crystal & case & method & remark & reaction enthalpy ΔH at T = 298 K [eV] \\
\hline
reaction MoHCp(CO)3(g) + 5/2 N2H4(g) → Mo(s) + 5 HCN(g) + 3 CO(g) + 11/2 H2(g) & - & CCSD(T) with measured sublimation enthalpies & - & 4.21 \\
RuF₅ + 5/6 (CH₃)₃CNH₂ → Ru + 5/6 CH₃CCH + 5/6 HCN + 5 HF (Ru solid, all other species in the gas phase) & - & CCSD(T) with measured sublimation enthalpies & - & -2.32 \\
reaction Rh(acac)(cod)(g) + 11 (CH3)2NNH2(g) → Rh(s) + 11 CH3NCH2(g) + 11 HCN(g) + 2 CO(g) + 41/2 H2(g) & acac: acetylacetonate, cod: 1,5-cyclooctadiene & ωB97M-V with measured sublimation enthalpies & this method missed its lab check & 17.36 \\